## atomic H adsorbed on Al-terminated γ-TiAl(110) precovered with 8.8 H per nm², 1.37 nm² surface supercell
r²SCAN+rVV10//rev-vdW-DF2 results
remark: the same calculation in rev-vdW-DF2 missed its lab check on clean surfaces; the slab's lower magnetic state isn't used
formation energy relative to H<sub>2</sub>(g): -0.18 eV
E<sub>ads</sub> − E<sub>ads</sub>(clean surface), positive if weaker: 0.45 eV

## substitutional N on an O site near the amorphous Al<sub>2</sub>O<sub>3</sub>/amorphous InGaZn<sub>4</sub>O<sub>7</sub> interface, 0.8 Å into the amorphous Al2O3 from interface 1, at a site bonded to 2 Al + 1 Zn, Fermi level at the VBM of amorphous InGaZn4O7, against N2 molecules and O2 molecules
HSE results
remark: one site in one model; not checked against measurements
E^f (q = +1): 4.43 eV
E^f (q = 0): 4.87 eV
E^f (q = -1): 7.09 eV

## CHCHCHC/Ir(100)
r²SCAN+rVV10//rev-vdW-DF2 results
remark: the same calculation in rev-vdW-DF2 missed its lab check
energy of formation from CH<sub>4</sub>(g) and H<sub>2</sub>(g): 3.43 eV

## interstitial C atom close to the interface between Al<sub>2</sub>O<sub>3</sub> and 4H-SiC(0001), 0.5 Å into the amorphous Al2O3 from interface 2, the C face, (000-1), of 4H-SiC against Al2O3, bonded to 1 C + 3 Si at charge +2, bonded to 2 Al + 1 C + 1 Si at charge -4, Fermi level at the VBM of 4H-SiC, against graphite
r²SCAN results
remark: one site in one model; includes a wider rearrangement of the stack; involves a charge that breaks a bond of the interface's own; not converged with the cell's size; not checked against measurements
E^f (q = -1): 3.28 eV
E^f (q = -2): 3.81 eV
E^f (q = -3): 6.19 eV

## atomic H adsorbed on Si-terminated IrSi(011) (axes b < a < c) precovered with 10.2 H per nm², 1.57 nm² cell
r²SCAN+rVV10//rev-vdW-DF2 results
remark: the same calculation in rev-vdW-DF2 missed its lab check on clean surfaces
formation energy relative to H<sub>2</sub>(g): -0.32 eV
E<sub>ads</sub> − E<sub>ads</sub>(clean surface), positive if weaker: 0.21 eV

## C_i near the a-HfO<sub>2</sub>/a-In<sub>3</sub>GaZn<sub>2</sub>O<sub>8</sub> interface, 0.9 Å into the amorphous In3GaZn2O8 from interface 2, bonded to 3 O at charge +4, bonded to 1 In + 2 O at charge +2, Fermi level at the VBM of amorphous In3GaZn2O8, against graphite
r²SCAN results
remark: one site in one model; not converged with the cell's size; not checked against measurements
E^f (q = +2): -0.32 eV

## CH2CHC adsorbed on Al/Cu-terminated η2-CuAl(001) (axes b < c < a)
r²SCAN+rVV10//rev-vdW-DF2 results
remark: the same calculation in rev-vdW-DF2 missed its lab check
energy of formation from CH<sub>4</sub>(g) and H<sub>2</sub>(g): 4.20 eV

## CH2C(C)NH2 adsorbed on Co/Si-terminated CoSi2(110)
optB88-vdW//rev-vdW-DF2 results
remark: the same calculation in rev-vdW-DF2 missed its lab check
ΔE<sub>f</sub> (vs. CH<sub>4</sub>(g), NH<sub>3</sub>(g), H<sub>2</sub>(g)): 3.44 eV